Calculated properties

We ran PBEsol ΔSCF on r²SCAN+rVV10 geometries on a W atom (in F4W; bonded to 4 F, and to 2 O of the surface) of the adsorbed product of the step O-H* + O-WF5* → (O)2WF4* + HF (earlier: WF6 binds at O-H and loses F as HF) on amorphous InGaZnO4 with a surface OH density of 6.9 nm⁻² (coverage 0.86 per nm²) (remark: not checked against measurements; one small patch, and a learned potential made the glass; the surface is metastable, as it has a lower form; the product may have lower forms; less sure, as electrons probably drifted into a level that the hole pulls down; less sure for a transition metal in a compound) and found that its core-level W 4f7/2 binding-energy shift (relative to W bonded to 6 F in gaseous WF6) is -4.15 eV. When a W atom (bonded to 4 N, and to Mo of the surface) of intact adsorbed W(NtBu)2(NMe2)2 on bare Mo(110) (coverage 0.65 per nm²) is calculated with RPBE ΔSCF on r²SCAN+rVV10 geometries (remark: not checked against measurements; partly dissociated, with a bond stretched by over 18%; at best metastable, as a reacted form is lower; less sure for a transition metal in a compound), the core-level W 4f7/2 binding-energy shift (relative to W bonded to 4 N in gaseous W(NtBu)2(NMe2)2, after adding the adsorbate-free surface's work function) is -1.54 eV.